Computed values

r²SCAN+SOC gives Tl at the Mg position (Tl(Mg)) in Mg2Pt [No. 140] (1 of 16 replaced) a DOS within ~0.4 eV of EF of 0.304 states/eV per atom. BEEF-vdW predicts that HfNi2Si2 [I4/mmm] has a DOS within ~0.4 eV of EF of 0.560 states/eV per atom.